At the PBEsol+SOC level, a (010)-oriented slab of Mg1 Ni5 (about 11 Å thick) shows a density of states N(E) averaged over approximately EF ± 0.2 eV of 1.407 states/eV per atom, a largest atomic spin magnetic moment of 0.548 Bohr magnetons and a maximum absolute m_orb over all atomic sites of 0.082 Bohr magnetons.
At the PBEsol level, MoSi2-type Ti2Pd (space group I4/mmm) shows a density of states N(E) averaged over approximately EF ± 0.2 eV of 0.619 states/eV per atom and an average Fermi velocity of 4.247 10⁵ m/s.
According to LDA, the (100) surface plane of Al4 Pu1 (space group Imma) (8.8 Å film) (remark: not the ground state) has a density of states N(E) averaged over approximately EF ± 0.2 eV of 1.867 states/eV per atom, a spin polarization near the Fermi level of 68.53 % and a largest atomic spin magnetic moment of 5.067 Bohr magnetons.
According to HISS, Al1 F6 K2 (space group P-3m1) (remark: doubtful: a missing or small moment may come from starting with too little spin, or none) has a density of states N(E) averaged over approximately EF ± 0.2 eV of 1.020 states/eV per atom.
According to HSE06, the (10-10) surface plane of Ge1 La2 Rh3 (space group P63/mmc) (9.7 Å film) has a density of states N(E) averaged over approximately EF ± 0.2 eV of 0.486 states/eV per atom.
According to r2SCAN+SOC, the (10-10) surface plane of Al6 La2 Pd1 (space group P-3m1) (21.0 Å film) has a density of states N(E) averaged over approximately EF ± 0.2 eV of 0.546 states/eV per atom.
At the PBEsol level, the (100) surface plane of Co1 Ge2 Y1 (space group Cmcm) (8.2 Å film) shows a density of states N(E) averaged over approximately EF ± 0.2 eV of 0.756 states/eV per atom.
At the HSE06 level, the (100) surface of Mg4PtCu (space group I422) (6.4 Å film) (remark: doubtful) shows a density of states N(E) averaged over approximately EF ± 0.2 eV of 0.326 states/eV per atom.
According to BEEF-vdW, a (110)-oriented slab of Co1 Mo4 Ta5 (about 9 Å thick, with Ni for the outermost Co) has a density of states N(E) averaged over approximately EF ± 0.2 eV of 0.812 states/eV per atom.
According to HSE06, the (10-10) surface plane of Pd1 Si1 Zr1 (space group P-62m) (17.1 Å film) has a density of states N(E) averaged over approximately EF ± 0.2 eV of 0.326 states/eV per atom.
According to PBEsol, a (010)-oriented slab of Ir1 Ni1 O4 (about 12 Å thick ({110} on the underlying tetragonal axes), with C for the outermost O) has a density of states N(E) averaged over approximately EF ± 0.2 eV of 0.657 states/eV per atom, a spin polarization near the Fermi level of 8.82 % and a largest atomic spin magnetic moment of 0.449 Bohr magnetons.
At the BEEF-vdW level, Co3 Ta1 (space group I4/mmm) shows a density of states N(E) averaged over approximately EF ± 0.2 eV of 1.052 states/eV per atom, an average Fermi velocity of 2.588 10⁵ m/s, a spin polarization near the Fermi level of -52.90 % and a largest atomic spin magnetic moment of 0.961 Bohr magnetons.